DFT (r2SCAN) run on lanthanum rhodium platinum boride LaRh2PtB (space group P4/mmm) finished: optical dielectric constant (real part, 633 nm) = 9.2, imaginary part of the dielectric constant at a wavelength of 633 nm = 27
r²SCAN+rVV10 shifted to the HSE06 gap run on C30H30HgN4 (space group P-1) finished: computed absorption onset relative to the band gap = 0.05 eV, direct absorption onset at α = 10 μm⁻¹ = 2.62 eV, 589 nm absorption coefficient due to k-conserving transitions = 0.00 per μm, η_max of an ideal 0.5 μm thick solar cell (direct transitions only) = 10.6 %